DFT results

FrPtP in P2₁/c | r²SCAN+rVV10 | DOS at EF with SOC 0.19 per eV per atom
K2LiRh3F12 in R-3m | r²SCAN shifted to the HSE06 gap | refractive index n (λ → ∞) 1.66 | high-frequency dielectric constant 2.75 | n at 589 nm 1.70 | static electronic birefringence 0.036 | birefringence at 589 nm 0.064 | V-number 19
RbCdHfF₇ in Cmcm | r2SCAN | energy above the convex hull 0.0 meV per atom | E_coh 4.89 eV per atom | density 5.28 g/cm3 | ΔHf (incl. SOC) -3.451 eV per atom
Na₂LiCuF₆ in P2₁/c | r2SCAN | net magnetization 0.00 μB/atom
FeNiP₄ in P2/m | r2SCAN | maximum local spin magnetic moment μ_spin within a sphere 0.79 μ_B
Ca5Ni2 in C2/c | r2SCAN | Ca-3d N(EF) per eV per Ca atom 0.41 | Ni-3d N(EF) per eV per Ni atom 0.26
Sr₂Ag₄BiSb₃ in P4̄m2 | r²SCAN+rVV10 | magnitude of e²qQ/h at the Bi site 608 MHz | highest-frequency Bi NQR line 101 MHz
NbWPd in P4/nmm | r2SCAN | Vzz(Nb) 1.24 ×10²¹ V/m² | ηQ(Nb) 0.00 | magnitude of e²qQ/h at the Nb site 9.58 MHz | highest-frequency Nb NQR line 1.60 MHz | Vzz(W) -5.70 ×10²¹ V/m² | ηQ(W) 0.00
La₃Cu₂Si₄ in C2/m | r2SCAN | average La Bader charge 1.38 e | average Cu Bader charge -0.53 e | average Si Bader charge -0.78 e
YbZr(PO4)2 in C2 | r2SCAN | minimum P–O interatomic distance 1.52 Å | minimum Zr–O interatomic distance 2.16 Å | minimum Yb–O interatomic distance 2.39 Å
C3H3NO2S2 in P21/c | r²SCAN+rVV10 | electron DOS mass mde 13 mₑ | NC (300 K) 1.2e+21 cm^-3 | energy separation to the next conduction band 0.00 eV | hole effective mass mp* 3.4 mₑ | effective hole mass for density of states calculations 5.9 mₑ | effective density of states for holes at room temperature 3.6e+20 cm^-3
Gd₃SbO₃ in C2/m | r2SCAN | maximum local spin magnetic moment μ_spin within a sphere 6.86 μ_B